With r2SCAN, we obtain for Pb substituting for Ge in Au3Cu2Ge (P4/mmm) (1 in 4) an energy of substitution of -0.2 eV. Calculations on Bi substituting for Cu in 2H-YCuO2 (P63/mmc) (1 in 8) with PBEsol yield an energy of substitution of 1.6 eV. With PBEsol, we obtain for As_Ge in ordered ScVGe0.5Si0.5 (No. 99) (site fraction 1/4) an energy of substitution of -0.9 eV. Calculations on Mn_Sc in AlB2-type ScB2 (site fraction 1/8) with r2SCAN (remark: doubtful) yield an energy of substitution of 2.0 eV. With SevenNet-l3i5 (machine-learned potential), we obtain for Mg_Hg in Cu2HgSnTe4 (copper mercury tin telluride) (No. 121) (site fraction 1/4) an energy of substitution of -1.3 eV. With PET-MAD-S 1.6 (machine-learned potential), we obtain for Sn_In in Sc10In3Te3 (scandium indium telluride) (No. 189) (site fraction 1/6) an energy of substitution of -0.6 eV. Calculations on In substituting for Cd (site 2 of 6) in Cd3ZnS3Te (P1) (1 in 12) with r2SCAN yield an energy of substitution of 1.0 eV. With LDA, we obtain for Bi substituting for Cd in Ag2CdGeS4 (Pmn21) (1 in 4) (remark: doubtful: it includes the strain energy of another functional's geometry) an energy of substitution of 1.8 eV. With BEEF-vdW, we obtain for Ge_Ga in intermetallic Ba2Pt3Ga (No. 25) (site fraction 1/4) (remark: doubtful: it includes the strain energy of another functional's geometry) an energy of substitution of 0.1 eV. With PBEsol, we obtain for Ta_Zr in ZrPt5Sb (zirconium platinum antimonide) (No. 123) (site fraction 1/4) an energy of substitution of 1.5 eV. Calculations on Zr substituting for Ti in TiRuAl5 (P4/mmm) (1 in 4) with MACE-MPA-0 (machine-learned potential) yield an energy of substitution of -0.4 eV. Calculations on O_N in Zr4GaPN2 (No. 187) (site fraction 1/8) with r2SCAN yield an energy of substitution of -1.1 eV.